With LDA, we obtain for a Sb atom occupying a Mg lattice site (SbMg) in hexagonal magnesium cyanamide (P63/mmc, hexagonal) (1 of 18 replaced) a calculated widest gap near the Fermi level of 2.434 eV and a calculated gap between filled and empty levels of 0.159 eV.